First-principles data

DFT (LDA) run on monoclinic C13H11Br2N2Sb [#8] finished: theoretical E_g (direct) = 2.050 eV
PET-OMat-S (machine-learned potential) run on FeRu2 [P21/m] finished: average volume per atom = 12.7 Å^3/atom
LDA (VWN) run on WCo2Cu [I4/mmm] finished: mean density of states in a window of roughly ±0.2 eV centred on E_F = 0.552 states/eV per atom, average electron speed at the Fermi level = 3.891 10⁵ m/s
WC run on rhombohedral Cd3PbS2Te2 [#160] finished: theoretical E_g (direct) = 0.358 eV